Calculated properties

Fe_3 adsorbed on 4H-SiC(0001) precovered with 1 ML of H (one atop each topmost Si) (putative global minimum, including any reaction with the surface) was studied in r2SCAN+rVV10 (remark: this method missed its lab check; it reacts with the surface, and a lower structure may well be missing), where its energy per atom to break the cluster up completely into isolated adatoms on the surface equals 0.79 eV, its energy per atom above the bulk-metal reference equals 2.26 eV and its Eb/n relative to isolated gas-phase atoms (positive = bound) equals 2.62 eV.
Nb_3 on bare Si(100)-p(2×2) featuring buckled surface dimers, no passivation (lowest total energy among the structures sampled, no cluster-surface reaction) was studied in rev-vdW-DF2 (remark: the same calculation in r2SCAN+rVV10 missed its lab check; may include a change of the surface itself; an atom lies within the surface; the intact adatom is only metastable; a much lower form may have been missed; rests on an intact structure that is metastable against reacting with the surface; the flat form isn't level), where its energy per atom to break the cluster up completely into isolated adatoms on the surface equals 0.26 eV and its E_(N−1) + E1 − EN (adsorbed clusters and isolated adatom) equals 0.97 eV.
the Mn_n cluster (n = 2) adsorbed on a 1T-phase PtSe2 monolayer (lowest total energy among the structures sampled, no cluster-surface reaction) was studied in r2SCAN+rVV10 (remark: this method missed its lab check; rests on an intact structure that is metastable against reacting with the surface; the flat form isn't level), where its energy per atom to break the cluster up completely into isolated adatoms on the surface equals 0.47 eV and its E_(N−1) + E1 − EN (adsorbed clusters and isolated adatom) equals 0.95 eV.
Within DFT (PBEsol), an adsorbed titanium cluster of 5 atoms on clean distorted cubic TaN(100) (lowest total energy among the structures sampled, no cluster-surface reaction) (remark: the same calculation in r2SCAN+rVV10 missed its lab check; the intact adatom is only metastable; a larger cell may hold a lower, longer shape; rests on an intact structure that is metastable against reacting with the surface; a soft, vacancy-free slab, unlike the real crystal) is found to have an energy per atom to break the cluster up completely into isolated adatoms on the surface of 1.11 eV and an E_(N−1) + E1 − EN (adsorbed clusters and isolated adatom) of 1.04 eV.
a 3-atom W cluster on α-cristobalite SiO2(101) with 4.9 Si-H per nm² (lowest form found, unreacted with the surface) was studied in rev-vdW-DF2 (remark: the same calculation in r2SCAN+rVV10 missed its lab check; rests on an intact structure that is metastable against reacting with the surface), where its energy per atom to break the cluster up completely into isolated adatoms on the surface equals 3.40 eV, its energy per atom above the bulk-metal reference equals 4.94 eV and its Eb/n relative to isolated gas-phase atoms (positive = bound) equals 3.80 eV.
a cluster of 6 Sb atoms on the clean rutile TiO2(110) surface (lowest total energy among the structures sampled, no cluster-surface reaction) was studied in rev-vdW-DF2 (remark: the same calculation in r2SCAN+rVV10 missed its lab check; depends on the slab's thickness), where its energy per atom to break the cluster up completely into isolated adatoms on the surface equals 1.04 eV, its E_(N−1) + E1 − EN (adsorbed clusters and isolated adatom) equals 0.90 eV, its Eb/n relative to isolated gas-phase atoms (positive = bound) equals 2.62 eV, its E_4 + E_2 − EN (adsorbed clusters, N the total number of atoms) equals 1.03 eV and its E_3 + E_3 − EN (adsorbed clusters, N the total number of atoms) equals 0.48 eV.
Within RPBE, 3-atom indium cluster on the (111) surface of rhodium (lowest total energy among the structures sampled, no cluster-surface reaction) (remark: the same calculation in r2SCAN+rVV10 missed its lab check) is found to have an energy per atom to break the cluster up completely into isolated adatoms on the surface of 0.01 eV, an E_(N−1) + E1 − EN (adsorbed clusters and isolated adatom) of 0.01 eV and an Eb/n relative to isolated gas-phase atoms (positive = bound) of 2.88 eV.
Within DFT (PBEsol), a 5-atom Sb cluster on Pt(111) (lowest form found, unreacted with the surface) (remark: the same calculation in r2SCAN+rVV10 missed its lab check; a larger cell may hold a lower, longer shape) is found to have an energy per atom to break the cluster up completely into isolated adatoms on the surface of -0.43 eV, an E_(N−1) + E1 − EN (adsorbed clusters and isolated adatom) of -0.63 eV, an Eb/n relative to isolated gas-phase atoms (positive = bound) of 4.71 eV and an E_3 + E_2 − EN (adsorbed clusters, N the total number of atoms) of -0.83 eV.
Within r2SCAN+rVV10, a 4-atom Nb cluster on bare monoclinic HfO2(-111) (lowest form found, unreacted with the surface) (remark: this method missed its lab check; rests on an intact structure that is metastable against reacting with the surface) is found to have an energy per atom to break the cluster up completely into isolated adatoms on the surface of 1.97 eV and an E_(N−1) + E1 − EN (adsorbed clusters and isolated adatom) of 2.57 eV.
Within r2SCAN+rVV10, a 6-atom Zn cluster on bare ZrN(100) (lowest form found, unreacted with the surface) (remark: this method missed its lab check; a larger cell may hold a lower, longer shape; the flat form isn't level) is found to have an energy per atom to break the cluster up completely into isolated adatoms on the surface of 0.35 eV, an energy per atom above the bulk-metal reference of 0.40 eV, an Eb/n relative to isolated gas-phase atoms (positive = bound) of 1.28 eV, an E_4 + E_2 − EN (adsorbed clusters, N the total number of atoms) of 0.66 eV and an E_3 + E_3 − EN (adsorbed clusters, N the total number of atoms) of 0.97 eV.
Within r2SCAN+rVV10, Sn4 adsorbed on clean wurtzite ZnO(10-10) (lowest total energy among the structures sampled, no cluster-surface reaction) (remark: this method missed its lab check; rests on an intact structure that is metastable against reacting with the surface) is found to have an energy per atom to break the cluster up completely into isolated adatoms on the surface of 0.84 eV and an E_(N−1) + E1 − EN (adsorbed clusters and isolated adatom) of 0.94 eV.
Ag_6/β-Si3N4(10-10) with surface NH2 and NH densities of 4.5 and 4.5 nm⁻², respectively (lowest total energy among the structures sampled, no cluster-surface reaction) was studied in DFT (PBEsol) (remark: the same calculation in r2SCAN+rVV10 missed its lab check; may include a change of the surface itself), where its energy per atom to break the cluster up completely into isolated adatoms on the surface equals 1.38 eV, its E_(N−1) + E1 − EN (adsorbed clusters and isolated adatom) equals 1.80 eV, its energy per atom above the bulk-metal reference equals 1.17 eV, its Eb/n relative to isolated gas-phase atoms (positive = bound) equals 1.92 eV, its E_4 + E_2 − EN (adsorbed clusters, N the total number of atoms) equals 0.37 eV and its E_3 + E_3 − EN (adsorbed clusters, N the total number of atoms) equals 1.22 eV.